Simulation summary

r2SCAN+rVV10 predicts that monoclinic Pt$_{3}$GeSe$_{5}$ (Cm, monoclinic) has a volume of 20.0 Å³/atom.
As measured, CdSe (α, P63mc) has a band gap of 1.74 eV (298 K). hybrid DFT (HSE06) predicts that cubic cadmium selenide (I432, cubic) has a calculated band gap of 1.50 eV.
DFT (r2SCAN) gives trigonal Ir$_{2}$LaO$_{6}$ (P-31m, trigonal) a largest atomic moment of 0.63 μB, a magnetisation of 0.00 T and a lead of parallel spins over the best other order of -7 meV per magnetic atom.
DFT (r2SCAN) gives rhombohedral rubidium metaphosphate (R3m, rhombohedral) (without spin polarization) a density of 2.96 g/cm³ and a cohesive energy of 4.71 eV/atom.
DFT (r2SCAN) predicts that Pd6FeTm(331) (Fm-3m, no. 225) has a surface energy of 1.70 J/m2.
DFT (r2SCAN) gives monoclinic Ni$_{7}$B (C2/m, monoclinic) a density of 8.88 g/cm³, an energy above competing phases of 35 meV/atom, a cohesive energy of 4.93 eV/atom and a states at Fermi level of 0.92 per eV per atom.
DFT (r2SCAN) predicts that triclinic MnCaSiO$_{4}$F (P-1, triclinic) has a volume of 11.8 Å³/atom.
DFT (r2SCAN) predicts that trigonal RuIn$_{2}$O$_{5}$ (P-3c1, trigonal) (remark: the magnetic order is undecided) has a net magnetic moment of 0.25 μB/atom.
r2SCAN+rVV10 gives monoclinic Mg$_{4}$Si$_{2}$O$_{8}$NH$_{3}$ (Cm, monoclinic) a bulk modulus of 69 GPa.
DFT (r2SCAN) gives tetragonal CuAg$_{2}$AsS$_{4}$ (I-42m, tetragonal) a density of 4.78 g/cm³, an energy above competing phases of 45 meV/atom and a cohesive energy of 3.20 eV/atom.
r2SCAN+DMFT at 600 K gives monoclinic TcNiLa$_{2}$O$_{6}$ (P2$_{1}$/c, monoclinic) (double counting: following, bands: r2scan, kelvin: 600) a magnetic ions' share of the states at the poorer edge of the gap by DMFT, taken as 0 if there is no gap or a wide band sets it of 61 %.
hybrid DFT (HSE06) gives orthorhombic ScMgCeN$_{3}$ (Imm2, orthorhombic) a calculated least direct gap of 1.79 eV.
DFT (HSE06) predicts that Cu2Ge3O8 (C2/m) has a band gap of the HSE06 run from which G0W0 starts of 3.72 eV.
DFT (r2SCAN) predicts that the monoclinic Ti$_{3}$AlTbCa$_{3}$O$_{12}$ (11-3) surface (Pc, monoclinic) has a surface energy of 1.41 J/m2.
hybrid DFT (HSE06) predicts that orthorhombic CuAgSb$_{2}$Te$_{2}$S$_{2}$ (Cmc2$_{1}$, orthorhombic) has a calculated least direct gap of 1.19 eV and a calculated band gap with spin-orbit coupling of 0.93 eV.
DFT (r2SCAN) predicts that hexagonal Fe$_{2}$Ti (P6$_{3}$/mmc, hexagonal) has a bulk modulus of 147 GPa.